First-principles data

According to r2SCAN meta-GGA, a neutral V$_\text{Zn}$ center (site 2 of 5) in monoclinic MgZn$_5$O$_6$ (magnesium zinc oxide) [No. 8] (simulation box of 36 atoms) (remark: doubtful: the moment doesn't fit the electron count, so bands are partly filled on this k-mesh) has a net magnetic moment of the simulation cell (spin only) of 1.852 Bohr magnetons and a largest on-site spin moment of 0.266 Bohr magnetons.
At the r2SCAN meta-GGA level, a N$_\text{O}$ center (3-fold site) in rhombohedral NaLiNb$_2$O$_6$ (sodium lithium niobium oxide) [No. 146] (1/24 substitution) shows a net magnetic moment of the simulation cell (spin only) of 1 Bohr magnetons and a largest on-site spin moment of 0.612 Bohr magnetons.
At the DFT (PBEsol) level, a neutral V$_\text{Si}$ center (next to 1 Si and 3 Sn) in cubic Sn$_3$Si$_5$ (tin silicide) [No. 215] (simulation box of 32 atoms) (remark: doubtful) shows a net magnetic moment of the simulation cell (spin only) of 0.343 Bohr magnetons and a largest on-site spin moment of 0.045 Bohr magnetons.
According to PW91, a S$_\text{I}$ center in tetragonal Rb$_2$BrI [No. 123] (1/8 substitution) has a net magnetic moment of the simulation cell (spin only) of 1 Bohr magnetons and a largest on-site spin moment of 0.914 Bohr magnetons.
According to r²SCAN0, a neutral Cu$_\text{i}$ center in hexagonal La$_2$O$_3$ (simulation box of 30 atoms) (remark: doubtful) has a net magnetic moment of the simulation cell (spin only) of 1 Bohr magnetons.
According to DFT-LDA, a Cl$_\text{S}$ center (site 3 of 3) in trigonal In$_2$Ga$_2$S$_3$Se [No. 156] (1/12 substitution) (remark: doubtful) has a net magnetic moment of the simulation cell (spin only) of 0.093 Bohr magnetons and a largest on-site spin moment of 0.006 Bohr magnetons.
According to PBE+D3, a neutral V$_\text{Ge}$ center in alpha-quartz GeO$_2$ [No. 154] (simulation box of 27 atoms) has a net magnetic moment of the simulation cell (spin only) of 4.001 Bohr magnetons and a largest on-site spin moment of 0.841 Bohr magnetons.
According to DFT (PBEsol), Ag substituting for Zn in MgZnSi2O6 [R3] (1 in 4) has a net magnetic moment of the simulation cell (spin only) of 0.999 Bohr magnetons and a largest on-site spin moment of 0.425 Bohr magnetons.
At the DFT (PBE) level, a S$_\text{Cl}$ center in monoclinic BaPCl [No. 9] (-3% biaxial strain in the (001) plane (indexed on the ordered cell), 25% S doping) (remark: doubtful) shows a net magnetic moment of the simulation cell (spin only) of 0.368 Bohr magnetons and a largest on-site spin moment of 0.078 Bohr magnetons.
According to vdW-DF, a neutral V$_\text{Se}$ center in trigonal Mo$_2$SeTe$_3$ [No. 156] (simulation box of 24 atoms) has a net magnetic moment of the simulation cell (spin only) of 0.092 Bohr magnetons and a largest on-site spin moment of 0.033 Bohr magnetons.
According to PBE+D3(BJ), a neutral V$_\text{Ga}$ center (next to 1 Ga and 3 S) in hexagonal Ga$_2$SeS [No. 187] (simulation box of 32 atoms) (remark: doubtful: the moment doesn't fit the electron count, so bands are partly filled on this k-mesh) has a net magnetic moment of the simulation cell (spin only) of 0.556 Bohr magnetons and a largest on-site spin moment of 0.036 Bohr magnetons.
According to DFT (PBE), a neutral V$_\text{N}$ center (next to 1 Si) in rhombohedral ZnSiN$_2$ [No. 160] (simulation box of 28 atoms) has a net magnetic moment of the simulation cell (spin only) of 0.999 Bohr magnetons and a largest on-site spin moment of 0.141 Bohr magnetons.